Simulation summary

Crystal; Space group; System; Functional; Remark; Result
a single V adatom on bare TaC(100); -; -; rev-vdW-DF2; the same calculation in r2SCAN+rVV10 missed its lab check on barriers; hopping diffusion barrier in the easiest direction 0.197 eV
NbAl3; I4/mmm; Cl migration by the interstitial mechanism, at the highest saddle for diffusion within the (001) plane, Cl next to 3 Al and 1 Nb; r2SCAN; -; "vibrational energy ħω of Cl in the fixed host (lower of two modes across the path) 31 meV; vibrational energy ħω of Cl in the fixed host (higher of two modes across the path) 55 meV"
shorted MIM capacitor with a wurtzite Al0.67Sc0.33N(0001) dielectric and Mo(110) electrodes; -; 8 cation planes thick, ordered alloy with zigzag chains of the rarer cation, bcc Mo strained to fit the film, abrupt single-domain model, with 1/3 N removed for each outermost cation at its top interface, polarized toward the top interface; LDA on r2SCAN+rVV10 geometries; "not checked against measurements; includes any change in the interface's reconstruction"; energy change from the stoichiometric interface (relative to N2 at 0 K, uncorrected) 3.08 eV per N removed
reactant-side complex (gas-phase protolysis, TiBr4 + CH3SH → Ti(CH3S)Br3 + HBr); -; spin-zero state; ωB97X-D3(BJ); -; "entropy at 298 K and 1 bar relative to the separated reactants -146.2 J/(mol K); total Hirshfeld charge on the first reactant's atoms -0.23 e"
atomic O on CH3-precovered Ru(0001) (5.9 CH3/nm²); -; surface cell area 1.02 nm²; rev-vdW-DF2; -; "net Bader charge on the adsorbate -0.88 e; work function change on adsorption 0.37 eV; highest harmonic wavenumber of the adsorbate 466 cm-1"
abstraction transition state of W(CH3)6(g) + H(g) → W(CH2)(CH3)5(g) + H2(g); -; S = 1/2 pathway; ωB97X-D3(BJ); -; "C-H distance (breaking bond) 1.33 Å; C-H Mayer bond order (breaking bond) 0.49; H-H distance (forming bond) 0.97 Å; H-H Mayer bond order (forming bond) 0.43"
bare Ge(100), with buckled dimers (p(2×2)); -; O atom (bonded to C, and to Ge of the surface) of intact adsorbed CF3COOH, coverage 0.78 per nm²; HSE06 ΔSCF on r2SCAN+rVV10 geometries; -; core-level O 1s binding energy (from the vacuum level of the adsorbate-free surface, calibrated to one measured line) 535.61 eV
amorphous In-Ga-Zn oxide (In:Ga:Zn = 2:1:3); -; "O atom (bonded to 2 In, 1 Ga and 1 Zn; 3.42 Å from the defect) at an O vacancy (charge +2; the missing O was bonded to 3 In and 1 Zn; nearest metals Zn at 2.1 Å, In at 2.2 Å, In at 2.4 Å, In at 2.6 Å and In at 3.5 Å)"; r2SCAN; "not checked against measurements; a learned potential made the glass; includes a lasting rearrangement of the glass; without the cell's charged background, about 0.2 eV higher per unit of positive charge; with the core hole its sign may differ"; "initial-state O 1s binding-energy shift (relative to its element's mean in the defect-free film) 0.76 eV; initial-state O 1s binding-energy shift (relative to the same atom without the defect) 0.07 eV"
substitutional N on an O site near the amorphous HfO2/amorphous InGaZn4O7 interface; -; 2.7 Å into the a-InGaZn4O7 from interface 1; HSE06; "one site in one model; shallow levels aren't counted; includes a wider rearrangement of the stack; a more oxidized form may be more stable; its depth differs with its charge"; stable charge with the Fermi level at the VBM of amorphous InGaZn4O7 5 e
bare (0001)-oriented α-Al2O3 substrate; -; "reaction AlMe2* → AlMe* + Me* (further dissociation; following AlMe3 → AlMe2* + Me*; the grafted Al is bonded to three O of the surface), 1.37 nm² surface cell"; r2SCAN+rVV10; -; "Bader charge of the reacting O atom at the transition state -1.71 e; Bader charge of the reacting Al atom at the transition state 2.50 e; Bader charge of the reacting C atom at the transition state -0.79 e"
gaseous Pt(CO)2(thf); -; name: dicarbonyl(tetrahydrofuran)platinum; ωB97M-V without VV10//ωB97X-D3(BJ); -; dipole moment 4.35 D
Si3H8* → SiH3SiH2SiH2* + H* on the Si-terminated tetragonal MoSi2(112) surface with 9.7 CO/nm² preadsorbed; -; surface cell area 1.24 nm²; optB88-vdW//rev-vdW-DF2; "the same calculation in rev-vdW-DF2 missed its lab check on clean surfaces' barriers; the surface itself rearranges; the layer rearranges into a lower form than its reference; the layer has a lower arrangement that the search missed; counts from the reactant's rearranged layer; the top may be too high, as its layer is in a higher form than the reactant's; may include a further rebuilding of the surface; the top lies below the separated reactants or products"; activation barrier from the adsorbed reactant 0.87 eV